At the SOGGA level, the (010) facet of KNaO2Tl2 (Cm, monoclinic) (3.5 Å slab) shows an electron affinity (EA) of 1.35 eV.